Computed values

Q: What does DFT-r2SCAN give for the (100) surface of CrNbO4 [I-4m2] (7.7 Å film) (remark: doubtful: it includes the strain energy of another functional's geometry)?
A: The surface energy per unit area is 0.8 J/m^2.

Task: estimate the SevenNet-0 (machine-learned potential) result for the LaSO(110) surface [#64] (8.2 Å slab).
Answer: surface energy per unit area 0.7 J/m^2

Task: estimate the r²SCAN+rVV10 result for the (001) surface plane of Fe (elemental iron) [#225] (13.6 Å slab) (remark: doubtful: it includes the strain energy of another functional's geometry).
Answer: surface energy per unit area 4.0 J/m^2
Experiment gives Fe (Im-3m) a mean surface energy of 2.1 J/m² (generally measured just below the melting point).

Q: What does RPBE give for the (010) surface of monoclinic NaOH [P21/m] (6.7 Å film) (remark: doubtful)?
A: The surface energy per unit area is 0.4 J/m^2.